First-principles data

formula & symmetry & functional & computed widest DOS gap near the Fermi level EF [eV] & computed energy of the lowest unoccupied state relative to the highest occupied state [eV] \\
\hline
trigonal In3Ga2AlP6 & P3m1 & PBE0@PBE & 2.135 & 2.135 \\